Calculated properties

compound  space group  case  functional  remark  formation energy E_f [eV]
orthorhombic Hg5O4Cl2  No. 72  neutral O self-interstitial (O_i), 44-atom cell, from the pure elements  DFT (LDA)  doubtful: it includes the strain energy of another functional's geometry  0.8
triclinic CsHSe  No. 2  neutral Se vacancy (V_Se), 36-atom cell, from the pure elements  DFT-PBEsol  -  2.0
tetragonal SbVO4  No. 109  neutral antisite vanadium on the Sb sublattice, 24-atom cell, from the pure elements  vdW-DF-cx  doubtful: it includes the strain energy of another functional's geometry  -4.5
NaBe4As3  R-3m  neutral Be vacancy (4-fold site), 32-atom cell, from the pure elements  DFT-PBEsol  doubtful  0.0
orthorhombic Ta13W3  No. 38  neutral Ta vacancy (V_Ta) (site 3 of 7), 32-atom cell, Ta-rich  DFT-r2SCAN  -  3.7
trigonal ZrTiSn2Se8  No. 156  neutral Sn vacancy (V_Sn) (site 2 of 2), 48-atom cell, from the pure elements  PET-OMat-S+D3(BJ) (machine-learned potential)  -  4.3
rhombohedral Hf2V3Pt  No. 166  neutral Pt vacancy (Vac_Pt), 24-atom cell, from the pure elements  DFT-HSE06  doubtful: it includes the strain energy of another functional's geometry  6.1
rhombohedral Cd7Se6Te  No. 160  neutral Cd vacancy (V_Cd) (site 5 of 7), 42-atom cell, from the pure elements  DFT-r2SCAN  -  3.8
Ti5NbCN5  P3m1  neutral Ti vacancy (site 5 of 5), 48-atom cell, from the pure elements  r²SCAN+SOC  doubtful: it includes the strain energy of another functional's geometry  3.0
AgInSe2O8  C2/m  neutral Se interstitial, 36-atom cell, from the pure elements  DFT-r2SCAN  -  1.2
tetragonal BaPtN  No. 131  neutral O interstitial (O_i), 24-atom cell, from the pure elements  DFT-HSE06  doubtful: it includes the strain energy of another functional's geometry  -1.0
monoclinic TiNbN2  No. 10  neutral Ti vacancy (V_Ti) (site 1 of 2), 24-atom cell, from the pure elements  PET-MAD-S 1.6 (machine-learned potential)  -  2.0
tetragonal Mo6PtAl  No. 115  neutral antisite Mo on the Pt sublattice (Mo_Pt), 32-atom cell, from the pure elements  optB88-vdW  doubtful: it includes the strain energy of another functional's geometry  0.8
monoclinic SnGe3SeTe3  No. 6  neutral Ge vacancy (V_Ge) (site 2 of 3), 32-atom cell, from the pure elements  DFT-HSE06  doubtful: it includes the strain energy of another functional's geometry  0.4
trigonal Sn4Ge11Si  No. 156  neutral Ge vacancy (V_Ge) (site 9 of 11), 48-atom cell, from the pure elements  MACE-MPA-0 (machine-learned potential)  doubtful: a label or description may not fit the structure that was computed  0.9
TiNbZn4  F-43m  neutral Nb vacancy, 24-atom cell, from the pure elements  DFT-PBEsol  -  1.9